First-principles data

| formula | symmetry | functional | formation energy [eV/atom] |
|---|---|---|---|
| TaFeCo4 | F-43m | PET-OMat-S (machine-learned potential) | -0.10 |
| LuSnO | P4/nmm | MACE-MPA-0 (machine-learned potential) | -2.31 |